| crystal | symmetry | system | functional | largest ⁷¹Ga shielding tensor span [ppm] |
|---|---|---|---|---|
| tetragonal CsGaO₂ | I-42d, #122 | element: Ga | an NMR calculation (GIPAW in r²SCAN-L) | 15 |